According to AM05, TcRb3H6 (Fm-3m, no. 225) has a shear modulus (Hill average) of 13.29 GPa, a Young's modulus (Hill average) of 33.14 GPa, an elastic constant C11 of 45.70 GPa, an elastic constant C12 of 9.90 GPa, an elastic constant C44 of 10.87 GPa and a Poisson's ratio (Hill average) of 0.247.
At the PET-OMat-S (machine-learned potential) level, GaAl2Zn3Rh6 (Cmmm, no. 65) shows a shear modulus (Hill average) of 87.84 GPa, a Young's modulus (Hill average) of 225.9 GPa, a Poisson's ratio (Hill average) of 0.286, a longitudinal speed of sound in a polycrystal of 5.564 km/s, a transverse speed of sound in a polycrystal of 3.046 km/s and an elastic Debye temperature of 422.6 K.